r²SCAN predicts that W (Im-3m) (hydrostatic tensile loading) (remark: past the first instability in r2SCAN) has a W–W bond length (most elongated bond, mean linear strain ε = 12%) of 3.072 Å, a W–W bond length (most elongated bond, mean linear strain ε = 14%) of 3.127 Å, a W–W bond length (most elongated bond, mean linear strain ε = 16%) of 3.181 Å, a W–W bond length (most elongated bond, mean linear strain ε = 18%) of 3.236 Å and a W–W bond length (most elongated bond, mean linear strain ε = 20%) of 3.291 Å.